DFT results

Mo2P4TaW [Pmm2] / PET-OMat-S (machine-learned potential) / cell volume per atom 14.9 Å^3/atom